Calculated properties

With DD-PBE0 on HSE06 geometries, we obtain for germanium incorporated on the zirconium sublattice complexed with carbon incorporated on the oxygen sublattice in monoclinic zirconium dioxide (charge -1, spin 1/2, on the O site with 4 Zr at a mean 2.21 Å, about C1 symmetry, nucleus: Zr with 6 O at 2.02 to 2.34 Å and 1 C at 2.32 Å, 2.32 Å from the atom with the most spin) (remark: this charge is never the stable one) a quadrupole interaction constant eQV_zz/h for zirconium-91 of -34.7 MHz and a Voronoi atomic spin population ρ of 0.019 electrons.